Simulation summary

Within r2SCAN with the gap of HSE06, with independent particles, Sn2OIF (space group P21/m) is found to have a k (film, λ = 248 nm) of 1.71 and a n_film(248 nm) of 2.60. Within r2SCAN, Ac2Ti2O7 (space group Imma) is found to have a shear elastic modulus of 87 GPa and a Young's modulus of 224 GPa. Within derived from AMSET without the carriers' screening of phonons (r2SCAN's bands fitted to HSE06's, with spin-orbit coupling), and from the phonons' Boltzmann equation (r2SCAN), Ag2InGaTe2Se2 (space group No. 1) is found to have a figure of merit zT at 900 K and optimal hole doping, with κl scaled from its 300 K value of 1.66. TlLaMo2O8 (space group No. 82) was studied in r2SCAN, where its shear elastic modulus equals 27 GPa and its Young's modulus equals 72 GPa.